{"formula": "scheelite GeHfO4", "xc": "DFT-PBEsol", "formation energy [eV atom⁻¹]": -2.66}
{"formula": "Mo4S5Se3", "sg": "P3m1", "case": "neutral Se vacancy (site 1 of 3), 36-atom cell, from the pure elements", "xc": "PBE+D3(BJ)", "formation energy E_f [eV]": 2.74}
{"formula": "ordered Sc0.5In0.5N(110)", "sg": "P4/mmm, tetragonal", "case": "11.4-Å-thick slab", "xc": "r²SCAN+rVV10", "surface energy σ [J m⁻²]": 1.34}
{"formula": "InGa5P3Sb3", "sg": "Pm", "xc": "PBE+SOC", "computed bandgap energy [eV]": 0.20}
{"formula": "ordered W0.5Mo0.5Se1.5Te0.5", "sg": "P2/m, monoclinic", "xc": "PBE+D3(BJ)", "unit-cell parameter a [Å]": 5.761, "b lattice parameter [Å]": 3.338, "cell parameter along the c axis [Å]": 13.07, "ρ [g/cm³]": 8.515, "⟨d_NN⟩ [Å]": 2.561, "β (conventional cell) [deg]": 90.96}
{"formula": "CsI3(001)", "sg": "Pnma, orthorhombic", "case": "10.5-Å-thick slab", "xc": "MS2", "ionization energy [eV]": 6.30}
{"formula": "CdO3Sn(100)", "sg": "C2/m, monoclinic", "case": "11.6-Å-thick slab", "xc": "HSE06@PBE", "electron affinity χ [eV]": 6.09}
{"formula": "InN5Sc2Y2", "sg": "R3m, rhombohedral", "xc": "DFT-PBEsol", "unit-cell parameter a [Å]": 3.312, "cell parameter along the c axis [Å]": 39.99}
{"formula": "Sn3Si3Ge2", "sg": "P1", "xc": "DFT (LDA)", "density of electronic states g(E) within roughly 0.4 eV on either side of the Fermi level [states/eV per atom]": 0.280}
{"formula": "ZrCuSiAs", "sg": "P4/nmm", "case": "(100) surface, 3.6 Å film", "xc": "DFT-PBE", "density of electronic states g(E) within roughly 0.2 eV on either side of the Fermi level [states/eV per atom]": 0.634}
{"formula": "CSi5", "sg": "P3m1, trigonal", "case": "N_C, 1 of 4 replaced", "xc": "DFT-r2SCAN", "density of electronic states g(E) within roughly 0.4 eV on either side of the Fermi level [states/eV per atom]": 0.133}
{"formula": "FeKSe2(001)", "sg": "C2/c, monoclinic", "case": "7.8-Å-thick slab", "xc": "DFT-PBE", "remark": "not the ground state", "work function [eV]": 4.50}